Calculated properties

Crystal & Case & Functional & Remark & Result \\
\hline
In-Zn-O in the amorphous phase (In:Zn at. ratio 5:1) & O atom (bonded to 4 In; 2.87 Å from the defect) at an O vacancy (charge 0; the missing O was bonded to 3 In; nearest metals In at 1.5 Å, In at 1.9 Å, In at 2.7 Å, In at 2.8 Å and Zn at 2.9 Å) & DFT (r2SCAN) & such values missed their lab check; a learned potential made the glass & C_Q (e²qQ/h) of ¹⁷O 2.32 MHz; asymmetry parameter of the nuclear quadrupole interaction 0.68 \\
In-Ga-O in the amorphous phase (In:Ga at. ratio 1:1) & O atom (neighbours Ga at 1.89 Å (which has 4 O), Ga at 2.15 Å (5 O), In at 2.22 Å (5 O), In at 2.38 Å (4 O); 2.68 Å from the defect) at interstitial H (charge -1; as H on metal; nearest metals Ga at 1.7 Å, In at 1.8 Å, Ga at 2.7 Å, In at 3.1 Å and Ga at 3.3 Å) & DFT (r2SCAN) & such values missed their lab check; a learned potential made the glass; usually not the lowest form at this charge; includes a lasting rearrangement of the glass & C_Q (e²qQ/h) of ¹⁷O 2.67 MHz; asymmetry parameter of the nuclear quadrupole interaction 0.47 \\
amorphous In-Ga-Zn oxide (In:Ga:Zn = 2:3:1) & O atom (bonded to 2 In and 1 Ga at 1.84 to 2.12 Å), defect-free, quenched sample 7 & r2SCAN with semicore states & such values missed their lab check; a learned potential made the glass & C_Q (e²qQ/h) of ¹⁷O 4.82 MHz \\
amorphous Ga-Zn oxide (Ga:Zn = 1:1) & O atom (bonded to 3 Ga; 2.22 Å from the defect) at an O vacancy (charge 0; the missing O was bonded to 2 Ga and 1 Zn; nearest metals Ga at 1.4 Å, Zn at 1.9 Å, Ga at 2.0 Å, Ga at 3.3 Å and Ga at 3.4 Å) & DFT (r2SCAN) & such values missed their lab check; a learned potential made the glass & C_Q (e²qQ/h) of ¹⁷O 6.24 MHz; asymmetry parameter of the nuclear quadrupole interaction 0.27 \\
Ga-Zn-O in the amorphous phase (Ga:Zn at. ratio 2:1) & O atom (bonded to 3 Ga; 3.11 Å from the defect) at an O vacancy holding one H (charge +1; as H on metal; the missing O was bonded to 2 Ga and 2 Zn; nearest metals Ga at 2.2 Å, Zn at 2.4 Å, Ga at 2.4 Å, Zn at 2.6 Å and Ga at 3.5 Å) & DFT (r2SCAN) & such values missed their lab check; a learned potential made the glass; the sign means little, as η is near 1 & C_Q (e²qQ/h) of ¹⁷O 4.13 MHz; asymmetry parameter of the nuclear quadrupole interaction 0.94 \\
Ga-Zn-O in the amorphous phase (Ga:Zn at. ratio 1:5) & O atom (bonded to 3 Zn; to 4 Zn without the defect; 3.64 Å from the defect) at interstitial H (charge -1; as a hydroxyl; nearest metals Zn at 2.5 Å, Zn at 2.5 Å, Zn at 2.6 Å, Zn at 2.6 Å and Zn at 2.9 Å) & HSE06 on r2SCAN geometries & such values missed their lab check; a learned potential made the glass; it may ionize in a larger cell; metals trap two of the electrons, and in HSE06 such forms are almost never as stable as charge +1; includes a lasting rearrangement of the glass & C_Q (e²qQ/h) of ¹⁷O 3.35 MHz \\
amorphous In-Ga-Zn-O (In:Ga:Zn = 1:4:1) & O atom (bonded to 2 In and 2 Ga at 1.97 to 2.17 Å), melt-quench model no. 4, without defects & r2SCAN with semicore states & such values missed their lab check; a learned potential made the glass; the sign means little, as η is near 1 & C_Q (e²qQ/h) of ¹⁷O -1.61 MHz \\
Ga2O3 with an amorphous structure & O atom (bonded to 3 Ga; 2.86 Å from the defect) at interstitial H (charge -1; as H on metal; nearest metals Ga at 1.5 Å, Ga at 2.5 Å, Ga at 2.8 Å, Ga at 3.0 Å and Ga at 3.2 Å) & HSE06 on r2SCAN geometries & such values missed their lab check; a learned potential made the glass; usually not the lowest form at this charge; includes a lasting rearrangement of the glass & C_Q (e²qQ/h) of ¹⁷O 6.83 MHz \\